Compound  Case  Theory  Average in-plane Young's modulus of the sheet [N/m]
Hf2ZrS6  2D slab  PET-MAD-S 1.6+D3(BJ) (machine-learned potential)  72.44